Simulation summary

We ran rev-vdW-DF2 on solid Fe(thd)3 (molecular crystal, space group C2/c, 4 formula units per primitive cell, hypothetical packing copied from the Sc analogue, an ordered model of a disordered crystal) and found that its density is 1.110 g/cc and its lattice repeat distance along the unique axis is 17.131 Å.
We ran r2SCAN+rVV10 on wurtzite GaN with Ca on 16.7% of the cation sites and Ta on 8.33% of the cation sites (stress-free, one quasi-random Ga36Ca8Ta4N48 cell) and found that its density is 5.871 g/cc, its effective polar phonon frequency normal to the c axis is 498 cm^-1 and its effective polar phonon frequency parallel to c is 462 cm^-1.
When amorphous W4N (without spin) is calculated with r²SCAN (remark: not checked against measurements; a learned potential made the glass), the density is 17.42 g/cc and the density of states at the Fermi level is 0.53 states/(eV atom).
We ran rev-vdW-DF2 on solid Ru(C18H24) (C18H24 has SMILES CC(C)C(c1ccc[cH-]1)C([c-]1cccc1)C(C)C) (molecular solid, SG P21, 2 f.u./primitive cell) and found that its density is 1.576 g/cc and its lattice repeat distance along the unique axis is 10.477 Å.
When solid Zr(C4H9Se)2(C5H5)2 (C4H9Se has SMILES CC(C)(C)[Se-]) (molecular solid, SG P41212, 4 f.u./primitive cell) is calculated with rev-vdW-DF2, the density is 1.700 g/cc, the lattice constant a is 10.004 Å, the lattice constant c is 19.270 Å and the lowest zone-centre optical phonon wavenumber is 15 cm^-1.
When polar orthorhombic HfO2 (space group Pca2_1) with 12.5% of the cations replaced by Sc and 12.5% by Ta (cell and ions relaxed to zero stress, single Hf24Sc4Ta4O64 SQS cell) is calculated with r2SCAN+rVV10, the density is 9.854 g/cc and the effective polar-mode frequency is 311 cm^-1.
When monoclinic (P21/c) Hf0.5Zr0.5O2 with Al on 6.25% of the cation sites and W on 3.12% of the cation sites (stress-free, one quasi-random Zr15Hf14Al2WO64 cell) is calculated with r2SCAN+rVV10, the density is 7.759 g/cc and the effective polar-mode frequency is 345 cm^-1.
We ran r2SCAN+rVV10 on tetragonal (P42/nmc) ZrO2 with In on 6.25% of the cation sites and compensating vacancies on 1.56% of the O sites (clamped to the polar phase's (111) plane at -2% biaxial strain, in its own lowest orientation, one quasi-random Zr30In2O63 cell) and found that its density is 6.148 g/cc and its effective polar-mode frequency is 222 cm^-1.
When polar orthorhombic Hf0.5Zr0.5O2 (space group Pca2_1) with 3.12% of the cations replaced by Al and 3.12% by Ta (cell and ions relaxed to zero stress, single Hf15Zr15AlTaO64 SQS cell) is calculated with r2SCAN+rVV10, the density is 8.229 g/cc and the effective polar-mode frequency is 307 cm^-1.
We ran r2SCAN+rVV10 on tetragonal (P42/nmc) Hf0.5Zr0.5O2 with Ba on 3.12% of the cation sites and compensating vacancies on 1.56% of the O sites (clamped to the polar phase's (111) plane at +3% biaxial strain, in its own lowest orientation, one quasi-random Zr16Hf15BaO63 cell) (remark: the tetragonal cell is distorted, and is tetragonal only on average) and found that its density is 7.900 g/cc and its effective polar-mode frequency is 255 cm^-1.
When Ge-alloyed polar Pca2₁ Hf0.5Zr0.5O2 with Ge on 6.25% of cation sites ((001) film, in-plane biaxial strain +1%, a single quasi-random Hf15Zr15Ge2O64 configuration) is calculated with r2SCAN+rVV10, the density is 7.978 g/cc and the effective polar-mode frequency is 284 cm^-1.
We ran r2SCAN+rVV10 on wurtzite ZnO doped with 41.7% Be on the cation sites (cell and ions relaxed to zero stress, single Zn28Be20O48 SQS cell) and found that its density is 5.085 g/cc, its effective polar phonon frequency normal to the c axis is 473 cm^-1 and its effective polar phonon frequency parallel to c is 471 cm^-1.
When randomly distributed O interstitials in ruthenium monoaluminide (space group #221) (c = 2.8/100 per lattice site) is calculated with GGA-PBEsol, the density is 7.98 g/cc and the volumetric strain with respect to the ideal crystal with an equal number of sites (error bar of at least 0.5 percentage points) is 1.8 %.
We ran GGA-PBEsol on randomly distributed C interstitials in nickel disilicide (space group #225) (c = 2.9/100 per lattice site) (remark: many defects may have changed form on relaxing) and found that its density is 4.80 g/cc and its volumetric strain with respect to the ideal crystal with an equal number of sites (error bar of at least 0.5 percentage points) is 2.3 %.
We ran r2SCAN+rVV10 on wurtzite AlN alloyed with In at 25% of cation sites, with In filling contiguous (0001) planes in turn (relaxed lattice, Al36In12N48 simulation cell) and found that its density is 4.515 g/cc, its effective polar phonon frequency normal to the c axis is 586 cm^-1 and its effective polar phonon frequency parallel to c is 609 cm^-1.
We ran r2SCAN+rVV10 on ZrO2 in the tetragonal P42/nmc structure with La replacing 6.25% of the cations, charge-balanced by vacancies on 1.56% of the O sites (-2% biaxial strain relative to the polar phase's (001) plane, lowest-energy orientation for this phase, one Zr30La2O63 SQS cell) and found that its density is 6.137 g/cc and its effective polar-mode frequency is 170 cm^-1.